## (111) orthorhombic Sr2Ge surface
r2SCAN results
adsorption energy of whole CH4 in r2SCAN: -0.17 eV